First-principles data

| Formula | Case | Theory | Remark | Energy measured from the midpoint of the two neighbouring charge states' energies (never thermodynamically stable if positive) [eV] |
|---|---|---|---|---|
| amorphous In-Ga oxide (In:Ga = 3:1) | O vacancy (charge +1; the missing O was bonded to 2 In and 2 Ga; nearest metals Ga at 1.8 Å, Ga at 2.2 Å, In at 2.5 Å, In at 2.6 Å and In at 3.6 Å) | HSE06 | not checked against measurements; a learned potential made the glass; it may ionize in a larger cell | 0.61 |
| amorphous indium zinc oxide with an atomic In:Zn ratio of 1:2 | O vacancy (charge +1; the missing O was bonded to 3 In and 2 Zn; nearest metals Zn at 1.8 Å, In at 2.2 Å, In at 2.4 Å, Zn at 2.5 Å and In at 2.7 Å) | HSE06 | not checked against measurements; a learned potential made the glass; it may ionize in a larger cell | 1.08 |
| amorphous indium gallium oxide with an atomic In:Ga ratio of 1:2 | O vacancy holding one H (charge 0; as H on metal; the missing O was bonded to 2 In and 1 Ga; nearest metals In at 1.8 Å, Ga at 1.9 Å, In at 2.4 Å, Ga at 3.2 Å and Ga at 3.3 Å) | HSE06 | not checked against measurements; a learned potential made the glass; it may ionize in a larger cell | 0.98 |
| amorphous indium gallium zinc oxide with an atomic ratio of In:Ga:Zn = 3:2:1 | O vacancy (charge +1; the missing O was bonded to 2 In, 1 Ga and 1 Zn; nearest metals Ga at 2.0 Å, Zn at 2.5 Å, In at 2.7 Å, In at 3.1 Å and In at 3.6 Å) | HSE06 | not checked against measurements; a learned potential made the glass; it may ionize in a larger cell | 0.43 |